First-principles data

1. non-crystalline HfO2 carrying 6.7 OH per nm² of surface, C atom (bonded to 3 H and C) of intact adsorbed EtSH, θ = 0.84 nm⁻²: HSE06 ΔSCF on r2SCAN+rVV10 geometries (remark: its lab check passed, but had no case like this; one small patch, and a learned potential made the glass) C 1s XPS binding energy referred to the vacuum level of the surface before adsorption and calibrated to a single measured peak 289.76 eV
2. Ru(0001), with a quarter layer of O in hcp hollows (2×2), C atom (bonded to 3 H and N; one of 10 alike) of intact adsorbed Ta(NMe2)5, coverage 0.99 per nm²: r2SCAN ΔSCF on r2SCAN+rVV10 geometries (remark: its lab check passed, but had no case like this; the hole is probably overscreened in this small cell) C 1s BE (vs. EF, one-point calibration to experiment) 285.61 eV
3. TiN(111), with a full layer of O in the places of the next N, and H on one O in three, C atom (in C4H12N, which has no bond to the surface; bonded to 2 H, N and C) of reacted BuNH2 (turned into C4H12N (with H from the slab, with no bond to the surface)), coverage 1.08 per nm²: r2SCAN ΔSCF on r2SCAN+rVV10 geometries (remark: its lab check passed, but had no case like this; an idealized termination; other products may be lower; a charge-transfer final state, so the main line may lie higher) C 1s BE (vs. EF, one-point calibration to experiment) 288.14 eV
4. α-cristobalite SiO2(101) with 4.9 Q³ silanols/nm², C atom (in C10H25HfN2O; bonded to 3 H and N; C-N 1.45 Å) of the adsorbed product of the step O-Hf(NEtMe)3* + tBuOH → O-Hf(NEtMe)2(OtBu)* + HNEtMe (earlier: Hf(NEtMe)4 binds at O-H and loses NEtMe as HNEtMe), θ = 0.61 nm⁻²: PBEsol ΔSCF on r2SCAN+rVV10 geometries (remark: its lab check passed, but had no case like this; the product may have lower forms) C 1s XPS binding energy referred to the vacuum level of the surface before adsorption and calibrated to a single measured peak 290.89 eV
5. clean NiSi(010) (Pnma setting, b the shortest axis), C atom (in C4H10Al; bonded to 2 H, C and Al) of reacted AlEt3 (split into C4H10Al (on Ni) and C2H5 (on Si)), θ = 0.89 nm⁻²: r2SCAN ΔSCF on r2SCAN+rVV10 geometries (remark: its lab check passed, but had no case like this; the thin slab distorts; the surface is metastable, as it has a lower form; other products may be lower) C 1s BE (vs. EF, one-point calibration to experiment) 283.66 eV
6. bare Co(0001) surface, C atom (in C5O5W; bonded to O and W, and to 2 Co of the surface) of reacted W(CO)6 (split into C5O5W (on Co) and CO (on Co)), θ = 1.19 nm⁻²: PBEsol ΔSCF on r2SCAN+rVV10 geometries (remark: its lab check passed, but had no case like this; other products may be lower) C 1s BE (vs. EF, one-point calibration to experiment) 285.62 eV
7. gaseous tetrakis(dimethylamino)silane (Si(NMe2)4), C atom (bonded to 3 H and N; one of 8 alike), isolated molecule: RPBE ΔSCF on r2SCAN+rVV10 geometries C 1s core ionization energy (vacuum-level reference, calibrated using one measured peak) 290.91 eV, C 1s CLS relative to C coordinated to 4 H in an isolated CH4 molecule 0.07 eV
8. bare Ir(111) surface, C atom (bonded to 3 C and Pt) of intact adsorbed Pt(MeCp)Me3, θ = 0.98 nm⁻²: PBEsol ΔSCF on r2SCAN+rVV10 geometries (remark: its lab check passed, but had no case like this) C 1s BE (vs. EF, one-point calibration to experiment) 284.64 eV
9. hydroxylated α-Al2O3(0001), with 15.3 bridging OH per nm², C atom (bonded to 3 H and N; one of 4 alike) of intact adsorbed Zr(NEtMe)4, coverage 0.73 per nm²: r2SCAN ΔSCF on r2SCAN+rVV10 geometries (remark: its lab check passed, but had no case like this) C 1s XPS binding energy referred to the vacuum level of the surface before adsorption and calibrated to a single measured peak 289.71 eV
10. bare Si(100), with buckled dimers (p(2×2)), C atom (bonded to 3 H and O) of intact adsorbed MeOH, coverage 0.85 per nm²: PBEsol ΔSCF on r2SCAN+rVV10 geometries (remark: less sure, as electrons probably drifted into a level that the hole pulls down) C 1s XPS binding energy referred to the vacuum level of the surface before adsorption and calibrated to a single measured peak 292.08 eV
11. β-Si3N4(0001) with 6.0 NH2 and 6.0 NH per nm², C atom (in C4H12NSi; bonded to 2 H, N and C; one of 2 alike) of the adsorbed product of the step N-H* + SiH2(NEt2)2 → N-SiH2(NEt2)* + HNEt2, coverage 0.67 per nm²: r2SCAN ΔSCF on r2SCAN+rVV10 geometries (remark: its lab check passed, but had no case like this; the product may have lower forms) C 1s XPS binding energy referred to the vacuum level of the surface before adsorption and calibrated to a single measured peak 289.96 eV
12. bare W(110) surface, C atom (in C5H5; bonded to H and 2 C, and to 2 W of the surface) of the adsorbed product of the step RuCp2 → Ru(C5H5)* + C5H5*, θ = 0.88 nm⁻²: r2SCAN ΔSCF on r2SCAN+rVV10 geometries (remark: its lab check passed, but had no case like this; the product may have lower forms) C 1s BE (vs. EF, one-point calibration to experiment) 284.26 eV
13. Mo(110), with half a layer of O in threefold hollows (2×1), C atom (in C3H9Si; bonded to 3 H and Si; one of 3 alike) of reacted SiMe3(OEt) (split into C3H9Si (on O) and C2H5O (on Mo)), coverage 0.89 per nm²: RPBE ΔSCF on r2SCAN+rVV10 geometries (remark: its lab check passed, but had no case like this; other products may be lower) C 1s BE (vs. EF, one-point calibration to experiment) 284.23 eV
14. gaseous 1-methoxy-2-methyl-2-propanol (Hmmp), C atom (bonded to 3 H and O), free gas-phase molecule: RPBE ΔSCF on r2SCAN+rVV10 geometries C 1s core ionization energy (vacuum-level reference, calibrated using one measured peak) 292.21 eV, C 1s CLS relative to C coordinated to 4 H in an isolated CH4 molecule 1.37 eV
15. hydroxyl-covered monoclinic ZrO2(-111) with a bridging OH density of 4.5 × 10¹⁴ cm⁻², C atom (in C6H13S; bonded to 2 H, C and S) of reacted HexSH (split into C6H13S (on Zr) and H (on O)), θ = 0.75 nm⁻²: HSE06 ΔSCF on r2SCAN+rVV10 geometries (remark: its lab check passed, but had no case like this; other products may be lower) C 1s XPS binding energy referred to the vacuum level of the surface before adsorption and calibrated to a single measured peak 289.41 eV
16. bare Rh(111), C atom (bonded to 3 H and Si; C-Si 1.86 Å; one of 5 alike) of intact adsorbed SiMe3(NHSiMe3), coverage 1.01 per nm²: RPBE ΔSCF on r2SCAN+rVV10 geometries (remark: its lab check passed, but had no case like this; at best metastable, as a reacted form is lower) C 1s BE (vs. EF, one-point calibration to experiment) 283.79 eV
17. pristine RuAl(110), C atom (in CO; bonded to O, and to 2 Ru of the surface) of reacted tricarbonyl(2,3-dimethylbutadiene)ruthenium (split into C8H10O2Ru (on Al and Ru) and CO (on Ru)), θ = 1.00 nm⁻²: PBEsol ΔSCF on r2SCAN+rVV10 geometries (remark: its lab check passed, but had no case like this; other products may be lower) C 1s BE (vs. EF, one-point calibration to experiment) 285.57 eV
18. gaseous hexafluorobutadiene (C4F6), C atom (bonded to 2 C and F; one of 2 alike), free gas-phase molecule: r2SCAN ΔSCF on r2SCAN+rVV10 geometries C 1s core ionization energy (vacuum-level reference, calibrated using one measured peak) 294.16 eV, C 1s CLS relative to C coordinated to 4 H in an isolated CH4 molecule 3.32 eV, initial-state part of BE(C 1s) − BE(1s of C bonded to 4 H in CH4 gas) 4.12 eV, screening contribution to the C 1s binding energy shift with respect to C bound to 4 H atoms in gaseous CH4 -0.80 eV
19. non-crystalline InGaZnO4 carrying 6.9 OH per nm² of surface, C atom (in C11H24N3Zr; bonded to 3 H and N; one of 6 alike) of reacted ZrCp(NMe2)3 (turned into C11H24N3Zr (with H from the slab, on Ga and O)), θ = 0.86 nm⁻²: r2SCAN ΔSCF on r2SCAN+rVV10 geometries (remark: its lab check passed, but had no case like this; one small patch, and a learned potential made the glass; the surface is metastable, as it has a lower form; other products may be lower) C 1s XPS binding energy referred to the vacuum level of the surface before adsorption and calibrated to a single measured peak 291.15 eV
20. bare Cu(111) surface, C atom (bonded to H, C and N; 4.3 Å above the adsorbate-free surface's top heavy atom) of intact adsorbed imidazole, θ = 1.14 nm⁻²: r2SCAN ΔSCF on r2SCAN+rVV10 geometries (remark: its lab check passed, but had no case like this; the hole is probably overscreened in this small cell; a charge-transfer final state, so the main line may lie higher) C 1s BE (vs. EF, one-point calibration to experiment) 286.27 eV
21. bare Al(111), C atom (in CO; bonded to O, and to Al of the surface) of the adsorbed product of the step Ru(dmbd)(CO)3 → Ru(dmbd)(CO)2* + CO* (dmbd = 2,3-dimethylbutadiene), coverage 0.91 per nm²: r2SCAN ΔSCF on r2SCAN+rVV10 geometries (remark: its lab check passed, but had no case like this; the product may have lower forms) C 1s BE (vs. EF, one-point calibration to experiment) 285.72 eV